Calculated properties

| Crystal | Functional | Remark | High-frequency dielectric constant ε_∞ | Static dielectric constant (electronic + ionic) |
|---|---|---|---|---|
| amorphous TeO2–Li2O–Nb2O5 (80 mol% TeO2, 5 mol% Li2O, 15 mol% Nb2O5) | r2SCAN+rVV10 | a learned potential made the glass | 4.50 | 26.8 |